Sr2Zn4InGa3 (P-4m2) by DFT-r2SCAN → nearest neighbours (Zn–Ga) 2.51 Å, nearest neighbours (Zn–In) 2.70 Å, nearest neighbours (Sr–Ga) 3.34 Å
Rb2TlUTe4 (P2/m, no. 10) by r²SCAN+rVV10 → nearest neighbours (U–Te) 2.99 Å, nearest neighbours (Tl–Te) 3.27 Å, nearest neighbours (Rb–Te) 3.54 Å
Sc2MoC2 (C2/c, no. 15) by DFT-r2SCAN → nearest neighbours (Mo–C) 2.02 Å, nearest neighbours (Sc–C) 2.29 Å
WCr2Rh9 (R3m, no. 160) by DFT-r2SCAN → nearest neighbours (Cr–Rh) 2.64 Å, nearest neighbours (W–Rh) 2.65 Å, nearest neighbours (Rh–Rh) 2.66 Å